Relaxed structures from a DFT study of the reaction O3* → O2* + O* on Ir(211) precovered with 9.1 O per nm²

They can include metastable forms and reference structures, such as a clean host or a free molecule. Learned potentials proposed many of the starting structures, and made any amorphous part.

A slab (Ir72O10), relaxed in rev-vdW-DF2 with the first 36 atoms held:
82
Lattice="10.5678 0 0 -2.1136 10.3543 0 0 0 25" pbc="T T F"
Ir 9.511 0.863 6
Ir 7.397 2.589 6
Ir 5.284 4.314 6
Ir 3.17 6.04 6
Ir 1.057 7.766 6
Ir -1.057 9.492 6
Ir 3.523 0 6.788
Ir 1.409 1.726 6.788
Ir -0.705 3.451 6.788
Ir 7.75 5.177 6.788
Ir 5.636 6.903 6.788
Ir 3.523 8.629 6.788
Ir 5.988 0.863 7.575
Ir 3.875 2.589 7.575
Ir 1.761 4.314 7.575
Ir -0.352 6.04 7.575
Ir 8.102 7.766 7.575
Ir 5.988 9.492 7.575
Ir 0 0 8.363
Ir 8.454 1.726 8.363
Ir 6.341 3.451 8.363
Ir 4.227 5.177 8.363
Ir 2.114 6.903 8.363
Ir 0 8.629 8.363
Ir 2.466 0.863 9.151
Ir 0.352 2.589 9.151
Ir 8.806 4.314 9.151
Ir 6.693 6.04 9.151
Ir 4.579 7.766 9.151
Ir 2.466 9.492 9.151
Ir 7.045 0 9.938
Ir 4.932 1.726 9.938
Ir 2.818 3.451 9.938
Ir 0.705 5.177 9.938
Ir -1.409 6.903 9.938
Ir 7.045 8.629 9.938
Ir 9.497 0.854 10.704
Ir 7.397 2.567 10.705
Ir 5.266 4.312 10.702
Ir 3.161 6.024 10.708
Ir 1.052 7.754 10.727
Ir -1.058 9.474 10.707
Ir 3.532 0.006 11.443
Ir 1.384 1.715 11.489
Ir 9.84 3.446 11.478
Ir 7.749 5.161 11.493
Ir 5.643 6.896 11.486
Ir 3.519 8.619 11.466
Ir 5.981 0.855 12.303
Ir 3.882 2.584 12.268
Ir 1.776 4.329 12.289
Ir -0.35 6.065 12.276
Ir 8.109 7.768 12.278
Ir 5.977 9.481 12.317
Ir 6.321 3.418 13.046
Ir 8.439 10.343 13.047
Ir 8.438 1.694 13.137
Ir 4.224 5.144 13.127
Ir 2.086 6.867 13.124
Ir -0.053 8.595 13.185
Ir 2.437 0.846 13.787
Ir 0.415 2.604 13.833
Ir 8.77 4.291 13.873
Ir 6.7 5.978 13.87
Ir 4.632 7.796 13.886
Ir 2.457 9.53 13.879
Ir 2.744 3.403 14.588
Ir 0.806 5.091 14.634
Ir 7.036 0.055 14.699
Ir 5.019 1.792 14.66
Ir 9.094 6.908 14.655
Ir 7.115 8.776 14.693
O 2.832 7.77 14.813
O 9.243 2.516 14.853
O 4.937 6.027 14.855
O 0.646 9.545 14.878
O 7.876 5.325 15.392
O 0.073 6.312 15.815
O 4.034 3.007 15.893
O 8.444 8.224 15.95
O 6.228 9.861 16.015
O 6.158 1.125 16.062
